DFT results

* Al7BN8 (Cm), Ba_Al, chemically ordered alloy, 4b site, 4 N neighbors, mean bond length 1.90 Å: r2SCAN net atomic charge of Ba from Bader analysis, defect charge state +3 1.35 e, net atomic charge of Ba from Bader analysis, defect charge state +2 1.33 e, net atomic charge of Ba from Bader analysis, defect charge state -1 1.31 e